Experimentally, BaTiSi3O9 (P-6c2) has a = 6.643, c = 9.757 Å (benitoite). When BaTiSi3O9 (space group P-6c2) is calculated with rVV10, the lattice parameter a is 6.701 angstrom and the c is 9.880 angstrom.
In the lab, Mo3Si (Pm-3n) shows a Young's modulus of 295 GPa (A15) and a C11 of 505 GPa (single crystal, nanoindentation). We ran r2SCAN0 on A15 trimolybdenum silicide (space group Pm-3n) and found that its shear modulus of a randomly oriented polycrystal is 159 GPa, its isotropic Young's modulus is 402 GPa, its isotropic Poisson ratio ν is 0.267, its elastic stiffness constant C11 is 551 GPa, its elastic stiffness constant C12 is 155 GPa and its elastic stiffness constant C13 is 155 GPa.
We ran revPBE on full-Heusler Ru2MnSi and found that its V/N is 13.1 Å³ per atom.
We ran r2SCAN meta-GGA on C15 ZrZn2 and found that its cohesion energy is 3.24 eV/atom.
In the lab, SrS (Fm-3m) shows a formation enthalpy of -472.4 kJ/mol (298 K). When rock-salt strontium sulfide is calculated with B3LYP, the ΔH_f is -2.47 eV/atom.
We ran LC-ωPBE on CsCu2I3 (space group Cmcm) (r2SCAN+rVV10 optimized structure) and found that its theoretical electronic band gap is 7.93 eV.
Experimentally, Mn2SiO4 (Pnma) has a bulk modulus of 128.9 GPa (300 K, adiabatic, isotropic average). We ran HSEsol on manganese orthosilicate (Mn2SiO4) (space group Pnma) and found that its bulk modulus B_0 is 135 GPa.
We ran GGA-PBE on Cu3CdTi4O12 (space group Im-3) and found that its spin moment at the Cu site is 0.55 μ_B.